DFT results

HSE06 predicts that a Ge vacancy with added 2 H near the interface of pseudomorphic Si0.5Ge0.5 on Si(001) (3.5 Å into the Si0.5Ge0.5 from interface 1) (remark: one site in one model; one charge is only metastable; this method missed its lab check) has an Et − Ev (-1/-2), Si0.5Ge0.5 of 0.75 eV.

r2SCAN gives a regular Si-Si bond with added 2 H near the interface of SiO2 on relaxed Si0.5Ge0.5(001) (0.7 Å into the Si0.5Ge0.5 from interface 2) (remark: one site in one model; one charge is only metastable; the same calculation in HSE06 missed its lab check) an Et − Ev (+1/0), Si0.5Ge0.5 of -2.58 eV.